dried a-SiO2 slab with a free OH coverage of 1.4 nm⁻² and strained Si exposed at the surface, N atom (in C6H16NSi; bonded to 2 C and Si) of reacted SiH3(NiPr2) (split into C6H16NSi (on O) and H (on Si)), coverage 0.69 per nm² | PBEsol ΔSCF on r2SCAN+rVV10 geometries (remark: not checked against measurements; one small patch, and a learned potential made the glass; the surface is metastable, as it has a lower form; other products may be lower) | core-level N 1s binding-energy shift (relative to N bonded to 2 C and Si in gaseous SiH3(NiPr2)) -0.13 eV
clean Rh(111) surface, N atom (bonded to 2 H and C, and to Rh of the surface) of intact adsorbed MeNH2, coverage 1.01 per nm² | r2SCAN ΔSCF on r2SCAN+rVV10 geometries (remark: not checked against measurements) | core-level N 1s binding-energy shift (relative to N bonded to 2 H and C in gaseous MeNH2, after adding the adsorbate-free surface's work function) -0.06 eV | initial-state part of the N 1s shift (relative to N bonded to 2 H and C in gaseous MeNH2, after adding the adsorbate-free surface's work function) 3.29 eV | final-state (screening) part of the N 1s shift (relative to N bonded to 2 H and C in gaseous MeNH2, after adding the adsorbate-free surface's work function) -3.35 eV
O-covered Mo(110) (0.50 ML, threefold sites, 2×1), N atom (bonded to O, and to 3 Mo of the surface) of intact adsorbed NO, coverage 0.89 per nm² | r2SCAN ΔSCF on r2SCAN+rVV10 geometries (remark: not checked against measurements; a bond of the surface opens) | core-level N 1s binding-energy shift (relative to N bonded to 3 H in gaseous NH3, after adding the adsorbate-free surface's work function) -2.22 eV | initial-state part of the N 1s shift (relative to N bonded to 3 H in gaseous NH3, after adding the adsorbate-free surface's work function) 3.23 eV | final-state (screening) part of the N 1s shift (relative to N bonded to 3 H in gaseous NH3, after adding the adsorbate-free surface's work function) -5.45 eV
pristine am-InGaZnO4 surface, N atom (in C6H18N3Si; bonded to 2 C and Si, and to Zn of the surface) of reacted SiH(NMe2)3 (split into C6H18N3Si (on O and Zn) and H (on Ga)), coverage 0.86 per nm² | r2SCAN ΔSCF on r2SCAN+rVV10 geometries (remark: not checked against measurements; one small patch, and a learned potential made the glass; other products may be lower) | core-level N 1s binding-energy shift (relative to N bonded to 2 C and Si in gaseous SiH(NMe2)3) 1.51 eV | initial-state part of the N 1s shift (relative to N bonded to 2 C and Si in gaseous SiH(NMe2)3) 2.91 eV | final-state (screening) part of the N 1s shift (relative to N bonded to 2 C and Si in gaseous SiH(NMe2)3) -1.40 eV